According to hybrid DFT (HSE06), vanadium incorporated on the silicon sublattice in β-trisilicon tetranitride (charge -2, spin 3/2, about Cs symmetry, nucleus: N with 2 Si at 1.66 Å and 1 V at 2.00 Å, 2.0 Å from the atom with the most spin) has a ¹⁴N isotropic hyperfine coupling constant of -3.84 MHz, a ¹⁴N anisotropic hyperfine constant b (A∥ = a + 2b) of -0.06 MHz, a ¹⁴N nuclear quadrupole coupling constant of 1.39 MHz, a ηQ of 0.77, a spin-up minus spin-down electron count in the atom's Voronoi cell of 0.054 electrons and a local s-channel spin population (PAW-sphere projection) of -0.004 electrons. According to r2SCAN on HSE06 geometries, palladium incorporated on the aluminum sublattice in wurtzite aluminium nitride (charge +2, spin 1/2, about Cs symmetry, nucleus: N with 3 Al at 1.96 Å and 1 Pd at 2.00 Å, 2.0 Å from the atom with the most spin) (remark: in a test radical the isotropic part was over 25% off the all-electron value) has a ¹⁴N isotropic hyperfine coupling constant of 1.83 MHz and a ¹⁴N anisotropic hyperfine constant b (A∥ = a + 2b) of 2.06 MHz.